First-principles data

B3LYP-D4/C-PCM with no outer waters gives aqueous-phase [Sr(NH3)(OH)(H2O)5]+ (pentagonal bipyramidal, singlet) a Sr–N distance to coordinated ammonia of 2.719 angstrom, a Sr–OH bond length of 2.351 angstrom, a shortest Sr–OH2 bond length of 2.621 angstrom and a max. strontium–water bond length r(Sr–O_w) of 2.639 angstrom.